Computed values

formula & symmetry & case & functional & remark & result & measured \\
\hline
carbon dioxide-III & Cmce, orthorhombic & at 2 GPa & PBEsol+D3 & - & harmonic mean of the directional hole effective masses 2.232 m_0 & - \\
Al2SeSCl2 & Pm, monoclinic & -1.2% uniaxial strain along [010] & LDA & - & harmonic mean of the directional hole effective masses 1.060 m_0 & - \\
MgTlSbBr6 & P312, trigonal & - & vdW-DF3-opt2 & - & harmonic mean of the directional hole effective masses 1.822 m_0 & - \\
TiZnMgO4 & Cm, monoclinic & - & WC & - & harmonic mean of the directional hole effective masses 1.091 m_0 & - \\
YGeTaO6 & P312, trigonal & -3% biaxial strain in the (0001) plane & LDA & - & harmonic mean of the directional hole effective masses 1.960 m_0 & - \\
BiAg2KCl6 & R-3, rhombohedral & - & r2SCAN & doubtful & harmonic mean of the directional hole effective masses 4.212 m_0 & - \\
β-tin monosulfide & Cmcm, orthorhombic & +2% biaxial strain in the (010) plane, other dimensions held & LMBJ & - & harmonic mean of the directional hole effective masses 0.192 m_0 & unstrained SnS (orthorhombic, Pnma): hole mass 0.95 m_e (density-of-states) \\
Rb2LaYO4 & P2/m & on the lattice of K2LaYO4 & PBEsol & - & harmonic mean of the directional hole effective masses 0.991 m_0; median energy of optical transitions 9.026 eV & - \\
Zn2MgSeTe2 & P3m1, trigonal & - & r2SCAN & - & harmonic mean of the directional hole effective masses 0.326 m_0; isotropic shear modulus μ (Hill approximation) 21.00 GPa; Young's modulus (Voigt–Reuss–Hill average) 54.99 GPa; elastic stiffness coefficient c11 78.93 GPa; elastic stiffness coefficient c12 32.26 GPa & - \\
GaNbO4 & Cmmm & - & r2SCAN & - & harmonic mean of the directional hole effective masses 1.746 m_0; isotropic shear modulus μ (Hill approximation) 105.8 GPa; Young's modulus (Voigt–Reuss–Hill average) 272.2 GPa; ν_VRH 0.287; speed of sound (longitudinal, polycrystalline) 7.833 km/s & - \\
SrGaSiH & P3m1 & -1.2% biaxial strain in the (10-10) plane & HSE06 & doubtful & harmonic mean of the directional hole effective masses 0.852 m_0 & - \\
ordered In0.4Al0.6P & R3m, rhombohedral & +0.75% biaxial strain in the (10-10) plane & PBEsol & - & harmonic mean of the directional hole effective masses 0.300 m_0; elastic strain energy 1.134 meV per atom; average of the two in-plane principal stresses (tension taken as positive) 1.096 GPa & - \\
Sn4H8N2S2 & C2/c, monoclinic & +1% biaxial strain in the (001) plane & r2SCAN+rVV10 & - & harmonic mean of the directional hole effective masses 2.555 m_0; elastic strain energy 0.240 meV per atom; average of the two in-plane principal stresses (tension taken as positive) 0.240 GPa & - \\
Zn5MgSiO8 & Immm, orthorhombic & - & TM & - & harmonic mean of the directional hole effective masses 0.890 m_0 & - \\
NbBiCa2O6 & C2/m, monoclinic & -2% uniaxial strain along [010] & PBEsol & - & harmonic mean of the directional hole effective masses 0.530 m_0; elastic strain energy 2.839 meV per atom; axial stress under uniaxial loading (tensile positive) -3.078 GPa & - \\
Mg4ZnCdO6 & C2 & - & PBEsol & - & harmonic mean of the directional hole effective masses 0.920 m_0 & - \\
B8 magnesium telluride & - & +3% biaxial strain in the (0001) plane & TASK & - & harmonic mean of the directional hole effective masses 0.377 m_0 & - \\
ordered Ga0.875Al0.125S & P3m1, trigonal & - & r2SCAN+D3(BJ) & - & harmonic mean of the directional hole effective masses 0.617 m_0; isotropic shear modulus μ (Hill approximation) 22.63 GPa; Young's modulus (Voigt–Reuss–Hill average) 56.08 GPa; elastic stiffness coefficient c11 123.6 GPa; elastic stiffness coefficient c12 32.60 GPa & - \\
ordered Cd0.6Zn0.4Te0.8Se0.2 & Cm, monoclinic & at 3 GPa & r2SCAN & - & harmonic mean of the directional hole effective masses 0.238 m_0 & - \\
Al2RuTi & F-43m, cubic & +1.5% biaxial strain in the (111) plane & vdW-DF-C09 & - & harmonic mean of the directional hole effective masses 0.612 m_0 & - \\
C16H4Cl4N4 & P-1, triclinic & +1% biaxial strain in the (010) plane & HSE06+D3(BJ) & doubtful & harmonic mean of the directional hole effective masses 1.167 m_0 & - \\
carbon tetrabromide (CBr4) & I-42m, tetragonal & - & HSE06+D3 & doubtful & harmonic mean of the directional hole effective masses 2.416 m_0 & - \\
PbZrSr2O6 & Pmna, orthorhombic & - & TM & doubtful & harmonic mean of the directional hole effective masses 0.824 m_0 & - \\
ordered Ba0.5Sr0.5TiSn2O6 & I4mm, tetragonal & - & PBEsol & - & harmonic mean of the directional hole effective masses 0.864 m_0 & - \\
Lu2Sr2O5 & P4/mmm, tetragonal & - & MS2 & doubtful & harmonic mean of the directional hole effective masses 1.599 m_0 & - \\
Mg2SnPb2Se5 & I4mm, tetragonal & - & r2SCAN & - & harmonic mean of the directional hole effective masses 0.228 m_0 & - \\
Zn5MgS6 & C222, orthorhombic & - & WC & - & harmonic mean of the directional hole effective masses 0.396 m_0; median energy of optical transitions 6.077 eV & - \\
Sn2PbBaO6 & Amm2, orthorhombic & - & PBEsol & - & harmonic mean of the directional hole effective masses 1.311 m_0; isotropic shear modulus μ (Hill approximation) 75.85 GPa; Young's modulus (Voigt–Reuss–Hill average) 192.1 GPa; ν_VRH 0.266; speed of sound (longitudinal, polycrystalline) 5.425 km/s & - \\
C5H12Te4 & I-4 & - & rVV10 & doubtful & harmonic mean of the directional hole effective masses 2.184 m_0 & - \\
Mo2ZrSe8 & P-3m1, trigonal & - & LDA & doubtful: the gap is so narrow that the bands may be inverted & harmonic mean of the directional hole effective masses 0.463 m_0 & - \\
4H-germanium carbide & P63mc, hexagonal & - & LDA & - & harmonic mean of the directional hole effective masses 0.461 m_0 & - \\
InAl7As7P & Cm & at 4 GPa & PBEsol & - & harmonic mean of the directional hole effective masses 0.276 m_0 & - \\